Calculated properties

crystal  case  method  remark  bond length d(Mo-H) [Å]  Mo-Mo bond length (min) [Å]  longest Mo–Mo bond length [Å]  Mo–Si bond length to the adsorbate [Å]
clean Mo(110)  surface Mo atom (bonded to H and 10 Mo, and to Si of the adsorbate; level with the adsorbate-free surface's top heavy atom) beside intact adsorbed SiH2, 0.89 nm⁻² coverage  r²SCAN+rVV10  at best metastable, as a reacted form is lower  1.83  2.68  3.23  2.47